B4As3P (Cm) was studied in PBEsol, where its mean electronic relative permittivity equals 9.634 and its long-wavelength refractive index (mean over directions) equals 3.104.

Within HISS, AgIn$_{2}$Sb (silver indium antimonide) (Cm) (remark: doubtful) is found to have a mean Fermi velocity of 9.608 10⁵ m/s.

Within HSE06, Ba$_{2}$AgAuSb$_{2}$ (barium silver gold antimonide) (P-6m2) is found to have a calculated band gap of 0.0 eV.

Within PBEsol, Sn4S5 (I4/m) is found to have an elastic constant C33 of 110.1 GPa, an elastic constant C44 of 14.43 GPa, a Poisson's ratio (Hill average) of 0.323, a longitudinal speed of sound in a polycrystal of 4.073 km/s, a transverse speed of sound in a polycrystal of 2.083 km/s and an elastic Debye temperature of 241.4 K.

ZnSbP (P1) was studied in PBEsol, where its highest zone-centre vibration of the computed cell equals 409.2 cm⁻¹.

Within TASK, Ca$_{2}$ZnO$_{3}$ (calcium zinc oxide) (Cmc2$_{1}$) (remark: doubtful) is found to have a hole mass (harmonic mean over directions) of 2.138 m_e.

BaCdTe$_{2}$ (barium cadmium telluride) (I-4m2) was studied in HSE06, where its calculated band gap equals 1.7 eV.

Within PET-OMAD-S (machine-learned potential), TaNb2Mo5 (I4/mmm) is found to have a formation energy of -0.1 eV per atom.